Zr6VSb2 (P-62m, #189) | GGA-PBEsol | bulk modulus: 116 GPa